DFT results

L12 Pd3Ti, substitutional sodium impurity at the titanium site, with 25% sodium | PBEsol (remark: doubtful: the average over energy may be far from the value at the Fermi level itself, and can even change the other way) | electronic density of states near the Fermi level (within about 0.4 eV): 0.662 states/eV per atom
Au2Sr2Sb [Immm, orthorhombic], substitutional bismuth impurity at the antimony site, with 25% bismuth | HISS | electronic density of states near the Fermi level (within about 0.4 eV): 0.398 states/eV per atom
GaAu2Sr5 [Fmmm, orthorhombic] | mBEEF | electronic density of states near the Fermi level (within about 0.4 eV): 0.748 states/eV per atom
Pt6Ni5Al [C2/m], Ir substituting for Pt (next to 1 Al, 7 Ni and 4 Pt), 8.33% Ir | r²SCAN+rVV10 | electronic density of states near the Fermi level (within about 0.4 eV): 0.873 states/eV per atom | spin polarisation near the Fermi level: -52.13 % | net μ_spin per cell: 12.49 Bohr magnetons | highest spin moment of any atom: 0.987 Bohr magnetons
SnCuAg2Te4 [I-42m, tetragonal] | BEEF-vdW | electronic density of states near the Fermi level (within about 0.4 eV): 0.461 states/eV per atom
GaCoRuSi [F-43m, cubic], neutral gallium antisite on the cobalt site, 32-site supercell | HSE06 | electronic density of states near the Fermi level (within about 0.4 eV): 0.317 states/eV per atom
Ga4InAg3Sr2 [P-4m2, tetragonal] | HLE17 | electronic density of states near the Fermi level (within about 0.4 eV): 0.487 states/eV per atom
PdPt5V4 [P4/mmm, tetragonal], substitutional iridium impurity at the platinum site (site 3 of 3), with 10% iridium | LDA | electronic density of states near the Fermi level (within about 0.4 eV): 0.849 states/eV per atom
MoSi2-type PdTi2 [I4/mmm, tetragonal], substitutional vanadium impurity at the titanium site, with 25% vanadium | LDA | electronic density of states near the Fermi level (within about 0.4 eV): 1.006 states/eV per atom
Mg3Y3PdCuGa [P3], neutral Y interstitial, 27-atom cell | PBEsol | electronic density of states near the Fermi level (within about 0.4 eV): 0.661 states/eV per atom
Al9Ag2Ca3 [C2/m, monoclinic], neutral vacant calcium site (12-fold site), 28-site supercell | HISS | electronic density of states near the Fermi level (within about 0.4 eV): 0.228 states/eV per atom
Al4Co2TaTi [P4mm, tetragonal], substitutional zinc impurity at the aluminum site (next to 4 Co and 4 Ti), with 6.25% zinc | HISS | electronic density of states near the Fermi level (within about 0.4 eV): 0.387 states/eV per atom